Computed values

With r2SCAN, with independent particles, we obtain for hexagonal Hf3CaN4 (space group P6_3/mmc, hexagonal) a film's extinction coefficient k at 248 nm of 0.87 and a film's refractive index n at 248 nm of 2.47.
Calculations on triclinic Cu2Ti3VP6O24 (space group P1, triclinic) with r2SCAN+U yield a density of 3.33 g/cm³, an energy above competing phases of 11 meV/atom and a states at Fermi level of 0.23 per eV per atom.
Calculations on orthorhombic Mo3Ti (space group Immm, orthorhombic) with r2SCAN, from the optical spectrum yield a plasma energy of the free electrons of 6.17 eV.
Calculations on α-BiB3O6 with strained cells' levels (r2SCAN, without spin-orbit coupling) yield an electrons' deformation potential of 3.5 eV.
Calculations on monoclinic Mo3Gd2O12 with DFT-r2SCAN yield a shear modulus of 29 GPa and a Young's modulus of 78 GPa.
Calculations on orthorhombic PbNi2Dy6 (space group Immm, orthorhombic) with r2SCAN, from the optical spectrum yield a plasma energy of the free electrons of 1.80 eV.
Calculations on hexagonal Mo3Zn2O8 (space group P6_3mc, hexagonal) (temperature: 300, mass of: Mo, mass: 183.8) with Boltzmann equation in r2SCAN+U, with Mo's mass set to 183.8 yield a mean lattice thermal conductivity at 300 K by the Boltzmann equation in r2SCAN+U, with one element's mass changed of 9.91 W/(m K), a lattice thermal conductivity in its best direction at 300 K by the Boltzmann equation in r2SCAN+U, with one element's mass changed of 11.60 W/(m K), a lattice thermal conductivity in its worst direction at 300 K by the Boltzmann equation in r2SCAN+U, with one element's mass changed of 6.54 W/(m K), a ratio of the best direction's lattice thermal conductivity to the worst's at 300 K by the Boltzmann equation in r2SCAN+U, with one element's mass changed of 1.77, a mean lattice thermal conductivity with one isotope of each element at 300 K by the Boltzmann equation in r2SCAN+U, with one element's mass changed of 10.33 W/(m K) and a mean width of the phonons, as a share of their frequency, at 300 K by the Boltzmann equation in r2SCAN+U, with one element's mass changed of 1.30 %.
With r2SCAN+rVV10, we obtain for the (100) surface of cubic AlCoFeTi (space group F-43m, cubic) (without spin polarization) (remark: may be polar) a surface energy of 3.7 J/m2.
Calculations on trigonal Pd2BiTe3 (space group P3m1, trigonal) with r2SCAN+rVV10 yield a density of 8.95 g/cm³, an energy above competing phases of 27 meV/atom, a cohesive energy of 3.49 eV/atom and a states at Fermi level of 0.379 per eV per atom.
Calculations on trigonal PtS2 (space group P-3m1, trigonal) with HSE06+D3 yield a calculated least direct gap of 1.42 eV, a density of 8.42 g/cm³ and an energy above competing phases of -47 meV/atom. Experimentally, it has a density of 7.66 g/cm³ (298 K).
Calculations on Pd2Zn (space group Pnma) with DFT-r2SCAN yield a resistivity at 300 K of a square wire 8 nm wide in r2SCAN, with any correction for spin-orbit coupling of 12.5 μΩ cm, a Drude lifetime of the electrons at 300 K in r2SCAN, with any correction for spin-orbit coupling of 38.2 fs, a phonon-limited resistivity at 77 K by Ziman's formula in r2SCAN, with any correction for spin-orbit coupling of 1.07 μΩ cm, a plasma energy in r2SCAN of 4.64 eV, a rise of the phonon-limited resistivity with temperature at 300 K in r2SCAN, with any correction for spin-orbit coupling of 0.353 % per K and a ratio of the highest to the lowest resistivity by direction in r2SCAN, with any correction for spin-orbit coupling of 1.67.
Calculations on thiogallate-type Al2CdS4 with r2SCAN+rVV10 yield a density of 3.13 g/cm³, an energy above competing phases of -29 meV/atom and a cohesive energy of 4.17 eV/atom. As measured, it has a density of 3.06 g/cm³ (thiogallate).
Calculations on orthorhombic AuNaP (space group Cmce, orthorhombic) with r2SCAN+rVV10 yield a net magnetic moment of 0.0 μB/atom.
With DFT-r2SCAN, we obtain for orthorhombic FeTaGe (space group Pnma, orthorhombic) a ratio of the second-greatest to the greatest of the three principal plasma energies of 0.96, a share of sunlight that a flat surface absorbs of 45 %, a transmittance of daylight through a film 10 nm thick of 25 %, a plasmonic quality −ε1/ε2 at 633 nm of 0.00, a reflectance at 633 nm of 51 % and a contrast of the reflectance between polarisations at 633 nm of 4 points.
With Boltzmann equation in r2SCAN+U, we obtain for monoclinic Mn2Na3SbO6 (space group C2/m, monoclinic) (remark: without scattering by spins) a ratio of the best direction's lattice thermal conductivity to the worst's at 300 K by the Boltzmann equation in r2SCAN+U of 1.41, a lattice thermal conductivity in its worst direction at 300 K by the Boltzmann equation in r2SCAN+U of 4.52 W/(m K), a mean lattice thermal conductivity at 300 K by the Boltzmann equation in r2SCAN+U of 5.64 W/(m K) and a mean lattice thermal conductivity in r2SCAN+U at 300 K in grains of 50 nm of 3.4 W/(m K).
With DFT-r2SCAN, we obtain for Nb5Cu4Si4 (space group I4/m) a mean ε2 of the transitions between bands from 800 to 2500 nm of 38.0, a mean absorption of a small sphere in water from 700 to 1350 nm of 4.4 μm² per μm³ and a mean absorption of a small sphere in water from 400 to 700 nm of 12.5 μm² per μm³.
Calculations on tetragonal InZr2Sc (space group I4/mmm, tetragonal) with DFT-r2SCAN yield a shear modulus of 46 GPa and a Young's modulus of 117 GPa.
Calculations on Mg2GeO4 (space group Fd-3m) with DFT-HSE06 yield a calculated least direct gap of 5.25 eV, a calculated band gap with spin-orbit coupling of 5.24 eV, a density of 4.39 g/cm³ and an energy above competing phases of -14 meV/atom. In the lab, it shows a density of 4.389 g/cm³ (spinel, single crystal, 298 K). In the lab, Mg2GeO4 (spinel, Fd-3m) shows an optical gap of 5.1 eV (film, spectroscopic ellipsometry).
With DFT-r2SCAN, we obtain for orthorhombic BeY2O4 (space group Pnma, orthorhombic) an electronic permittivity by r2SCAN of 3.52.
With DFT-r2SCAN, we obtain for BiCdO3 (space group R3) a formation energy of -1.2 eV/atom.
With DFT-r2SCAN, we obtain for orthorhombic ordered Sc1.5Al0.5N (space group Cmcm, orthorhombic) a formation energy of -1.6 eV/atom.
With DFT-HSE06, we obtain for monoclinic Sc3AsTe3 (space group P2_1/m, monoclinic) a calculated least direct gap of 0.35 eV, a density of 5.15 g/cm³ and an energy above competing phases of 41 meV/atom.
With Boltzmann equation in the hybrid HSE06, we obtain for CaAl9HfO15(BO3) (space group P63/m) (temperature: 300) a mean lattice thermal conductivity at 300 K by the Boltzmann equation in HSE06 of 5.53 W/(m K), a lattice thermal conductivity in its worst direction at 300 K by the Boltzmann equation in HSE06 of 4.57 W/(m K), a ratio of the best direction's lattice thermal conductivity to the worst's at 300 K by the Boltzmann equation in HSE06 of 1.63, a mean width of the phonons, as a share of their frequency, at 300 K by the Boltzmann equation in HSE06 of 1.29 % and a share of the lattice thermal conductivity that is tunnelling between modes at 300 K by the Boltzmann equation in HSE06 of 19.12 %.
Calculations on BaCdAsF (space group P4/nmm) with Boltzmann equation in the hybrid HSE06 yield a share of the lattice thermal conductivity that is tunnelling between modes in HSE06 at 300 K of 3.46 %, a ratio of the best direction's lattice thermal conductivity to the worst's at 300 K by the Boltzmann equation in HSE06 of 1.64, a lattice thermal conductivity in its worst direction at 300 K by the Boltzmann equation in HSE06 of 1.99 W/(m K), a mean width of the phonons, as a share of their frequency, in HSE06 at 300 K of 2.9 % and a mean lattice thermal conductivity at 300 K by the Boltzmann equation in HSE06 of 2.83 W/(m K).
Calculations on Mg2Sn3O8 (space group P63mc) (temperature: 300) with DFT-HSE06 yield a lattice thermal conductivity in its best direction at 300 K by the Boltzmann equation in HSE06 of 13.70 W/(m K), a mean lattice thermal conductivity with one isotope of each element at 300 K by the Boltzmann equation in HSE06 of 11.74 W/(m K), a share of the heat-carrying phonons' scattering that is by four-phonon collisions at 300 K by the Boltzmann equation in HSE06 of 2.9 %, a free path beyond which half of the heat is carried at 300 K by the Boltzmann equation in HSE06 of 99.9 nm, a lattice thermal conductivity along a at 300 K by the Boltzmann equation in HSE06 of 13.70 W/(m K) and a lattice thermal conductivity along b at 300 K by the Boltzmann equation in HSE06 of 13.70 W/(m K).
With r2SCAN+rVV10, we obtain for the (010) surface of Sr2CaSb2 (space group Ibam) an ionization energy of 4.0 eV.
Calculations on Na2UTeO7 (space group Ama2) with DFT-r2SCAN yield a volume of 13 Å³/atom.
Calculations on CsCl-type RuSi (space group Pm-3m) with isotropic Eliashberg theory in r2SCAN yield a superconducting temperature by isotropic Eliashberg theory in r2SCAN, with any correction for spin-orbit coupling of 0.0 K.
With DFT-r2SCAN, we obtain for tetragonal Ru3Ta2Y (space group P4/mmm, tetragonal) a shear modulus of 87 GPa and a Young's modulus of 225 GPa.
With DFT-HSE06, we obtain for Cu2In2Se3S (space group C2) a lattice thermal conductivity in its best direction at 300 K by the Boltzmann equation in HSE06 of 6.06 W/(m K).
With DFT-r2SCAN, we obtain for hexagonal Rh3HfGe2 (space group P6_3/mmc, hexagonal) a shear modulus of 76 GPa and a Young's modulus of 204 GPa.
With r2SCAN, with independent particles, we obtain for cubic Co20V3B6 (space group Fm-3m, cubic) a film's extinction coefficient k at 365 nm of 3.38 and a film's refractive index n at 365 nm of 2.50.